DFT results

| compound | space group | system | functional | remark | result |
|---|---|---|---|---|---|
| Sr$_3$Pd$_2$Ge$_4$ | - | (110)-oriented film, slab thickness of about 8 Å, indexed in the ordered cell, Pd atoms nearest the surface replaced with Pt | HSE | - | calculated VBM–CBM gap 0.00 eV |
| Ga2AlTe3 | C2/m | - | rVV10 | - | calculated largest gap near E$_F$ 0.852 eV; calculated energy of the lowest unoccupied state relative to the highest occupied state 0.852 eV |
| strontium orthogermanate | P2$_1$/c | - | AM05 | - | calculated largest gap near E$_F$ 3.789 eV; calculated energy of the lowest unoccupied state relative to the highest occupied state 3.789 eV |
| MgZnSeTe | R3m | Bi$_{\mathrm{Se}}$, on 1 of 16 sublattice sites | HSE | doubtful: it includes the strain energy of another functional's geometry | substitutional energy 3.56 eV |